First-principles data

According to PET-MAD-S 1.6+D3(BJ) (machine-learned potential), MgAs$_{3}$P (space group Pc) has an enthalpy of formation of -0.3 eV/atom.

According to LDA, HfAuCd$_{2}$ (space group F-43m) has an enthalpy of formation of -0.2 eV/atom.

According to r²SCAN, Cr8Al3C (space group P422) has an enthalpy of formation of 0.5 eV/atom.

At the MACE-MPA-0 (machine-learned potential) level, Rb$_{2}$Pb$_{2}$STe$_{2}$ (space group C2/m) shows an enthalpy of formation of -0.7 eV/atom.

At the r²SCAN level, Zr4Si4SeS3 (space group I4mm) shows an enthalpy of formation of -1.3 eV/atom.

According to LDA, Sn$_{2}$PbSi (space group C2/m) has an enthalpy of formation of 0.2 eV/atom.

According to GGA-PBEsol, Cs$_{2}$H$_{2}$S (space group C2/c) has an enthalpy of formation of -0.7 eV/atom.

According to WC, In$_{3}$Ga$_{2}$P$_{2}$Bi$_{3}$ (space group C2) (remark: doubtful: it includes the strain energy of another functional's geometry) has an enthalpy of formation of 0.0 eV/atom.

At the r2SCAN+rVV10 level, chalcopyrite lithium thioindate shows an enthalpy of formation of -1.2 eV/atom.

At the BEEF-vdW level, LuHBr (space group R-3m) shows an enthalpy of formation of -1.2 eV/atom.

According to rVV10, Li$_{2}$PbGeS$_{3}$Se (space group Cm) (remark: doubtful: it includes the strain energy of another functional's geometry) has an enthalpy of formation of -0.9 eV/atom.

According to GGA-PBEsol, Na$_{2}$HgGeTeSSe$_{2}$ (space group P1) has an enthalpy of formation of -0.5 eV/atom.